At the N12 level, NH4At (space group #44) (-2% isotropic strain within the (001) plane) shows an energy relative to the unstrained cell of 1.009 meV/atom and a mean in-plane stress, positive in tension of -0.373 GPa.